Calculated properties

When tricarbonyl(cycloheptatriene)molybdenum adsorbed on a full inhibitor layer of acetylacetone (enol) (bound by Hacac → C5H7O2* + ½ H2; 3.4 per nm²), less one molecule per cell, on pristine TiN(100) (1.78 nm² cell, gas at 10 Pa) is calculated with transition-state theory on r2SCAN+rVV10 (remark: not checked against measurements; with estimated vibrations), the log10 of the equilibrium fractional coverage by the intact molecule, ignoring reactions (250 °C) is -7.9.